Calculated properties

| compound | method | r_Ir–H (new bond in product 1) [angstrom] | Mayer bond order between the newly bonded Ir and H atoms in the first product | q_Ir (Hirshfeld, product 1) [e] | B-F distance (new bond, second product) [angstrom] | Mayer's bond order for the new boron-fluorine bond in the second-listed product | B Hirshfeld charge (product 2) [e] |
|---|---|---|---|---|---|---|---|
| the gas-phase ligand exchange IrF6 + BH3 → IrHF5 + BH2F | ωB97X-D3(BJ) | 1.59 | 0.88 | 0.77 | 1.32 | 1.21 | 0.26 |